## Re<sub>4</sub>Al<sub>11</sub> (space group P-1), aluminum-site germanium (site 2 of 6), doped with 9.09% germanium
hybrid DFT (HSE06) results
density of electronic states g(E) within roughly 0.4 eV on either side of the Fermi level: 0.034 states/eV per atom

## Zr3TaTe8 (space group R-3m)
r2SCAN+D3(BJ) results
density of electronic states g(E) within roughly 0.4 eV on either side of the Fermi level: 0.400 states/eV per atom

## HfTi<sub>5</sub>Si<sub>4</sub> (space group P4/m)
PET-MAD-S 1.6 (machine-learned potential) results
transverse acoustic velocity v<sub>T</sub> in polycrystalline form: 4.091 km s⁻¹
Debye temperature derived from elastic moduli: 537.6 K

## CdHgTe<sub>2</sub>, mercury-site zinc in a sheet, sublattice concentration 1/8
DFT (r2SCAN) results
cell length a: 6.418 Å
distance between the outermost atomic planes: 3.839 Å
mean distance between the dopant and its 2 nearest neighbours: 2.461 Å
areal strain based on area per atom: -0.218 %

## 211 MAX phase Ti<sub>2</sub>AlC
MS-PBEl results
density of electronic states g(E) within roughly 0.4 eV on either side of the Fermi level: 0.372 states/eV per atom

## Ba<sub>4</sub>Sr<sub>2</sub>N<sub>3</sub>H<sub>3</sub> (space group C2/m)
DFT-PBEsol results
V/N: 20.8 A^3/atom

## CsKTi<sub>2</sub>O<sub>12</sub>I<sub>2</sub> (space group C2)
DFT-PBEsol results
V/N: 16.5 A^3/atom

## Ni<sub>7</sub>GaAs<sub>2</sub> (space group I4/mmm)
hybrid DFT (HSE06) results
density of electronic states g(E) within roughly 0.2 eV on either side of the Fermi level: 0.256 states/eV per atom